DFT results

Cl4 Cs1 K2 Rb1 (P2/m, #10) / PET-OMat-S+D3(BJ) (machine-learned potential) / atomic volume: 34.8 Å³/atom
wurtzite CdS (P63mc) / r²SCAN / unit-cell parameter a: 4.168 Å / c-axis length: 6.773 Å / calculated density: 4.709 g/cm³ / average nearest-neighbour interatomic distance: 2.547 Å / d_min(S–first shell): 2.547 Å / maximum first-shell bond length around sulfur: 2.552 Å [expt.: a = 4.136, c = 6.713 Å (hexagonal), density 4.8 g/cm³ (hexagonal)]
Pt1 Rb2 (Fm-3m, #225) / RPA@r2SCAN / enthalpy of formation: -0.05 eV/atom
Cu4SnSiS6 (Cm), -2.4% biaxial strain in the (001) plane / LDA / atomic volume: 17.2 Å³/atom
Mo1 Nb2 Ta3 W6 (Immm, #71) / PET-OMat-S (machine-learned potential) / enthalpy of formation: -0.07 eV/atom
Al3 La1 Pt1 (I4mm, #107) / HSE06 / N(E) within ~0.2 eV of E_F: 0.388 states/eV per atom / Hill shear modulus: 49.82 GPa / modulus of elasticity (Hill average): 127.7 GPa / C11: 160.6 GPa / C12: 47.96 GPa / C13: 75.12 GPa
MgV3N (Pm-3m) / GGA-PBEsol / directionally averaged bare plasma frequency: 3.464 eV / (ρλ)_avg over directions: 7.495 10⁻¹⁶ Ω m² / Hill-averaged Poisson ratio: 0.380 / longitudinal acoustic velocity (polycrystalline average): 7.128 km s⁻¹ / transverse elastic wave velocity in the polycrystal: 3.139 km s⁻¹ / elastic-constant Debye temperature T_D: 455.8 K
Hf1 Lu2 N2 O4 Zr1 (C2, #5) / DD-RSH-CAM+SOC / calculated E_g: 4.31 eV
Ir1 Ni1 V6 (Pm-3, #200) / GGA-PBEsol / bulk elastic modulus: 237 GPa
MgHg2WN4 (I-42m) / r²SCAN / m_e*: 0.37 m₀
TiAl3-type TaPd3, uniaxial strain ε = +1.2% along [100] / r²SCAN (remark: without LO-TO splitting) / highest optical phonon frequency at Γ: 213 cm-1
Be2 Hg1 S1 Se2 (P3m1, #156) / r²SCAN / atomic volume: 19.7 Å³/atom
Mg2 S1 Te1 (P-4m2, #115) / MS2 (remark: doubtful: it includes the strain energy of another functional's geometry) / E_mix (ref. MgTe and MgS, both F-43m): 54.16 meV per atom
Cu2 Hf1 Zr3 (P4mm, #99), with the lattice vectors of HfZr3Au2 / vdW-DF3-opt1 / calculated E_g: 0.00 eV
TaAgGa2 (P4/mmm) / HSE06 (remark: doubtful) / mean magnitude of the group velocity on the Fermi surface: 7.373 10⁵ m/s
gamma-MoC (P-6m2), -2% biaxial strain in the (0001) plane / r²SCAN / minimum optical phonon frequency ω_min at the Γ point (imaginary modes negative): 527.3 cm-1
LaPdGaAl2 (Imm2) / MACE-MPA-0 (machine-learned potential) / atomic volume: 20.5 Å³/atom
Mo1 O6 Ra2 Y1 (Fm-3m, #225), -0.75% equibiaxial strain in (001) / r²SCAN / minimum optical phonon frequency ω_min at the Γ point (imaginary modes negative): 89.21 cm-1
Ba4PI4Br (C2/m), +1.6% biaxial strain in the (100) plane, other dimensions held / HSE06 / calculated lowest direct band-gap energy E_dir: 2.469 eV
F6 Ga1 In1 Mn1 (P312, #149), -3% equibiaxial strain in (0001) / mTASK / magnetization M: 0.56 Bohr magnetons per atom
RbIBr (C2/m) / HSE06 / calculated E_g: 2.92 eV
Ba2STe (R3m) / MS0 / atomic volume: 38.3 Å³/atom
Hf1 Ni3 (Pm-3m, #221) / HSE06 / calculated E_g: 0.00 eV
AgInSb2 (Pmm2) / GGA-PBEsol / atomic volume: 23.5 Å³/atom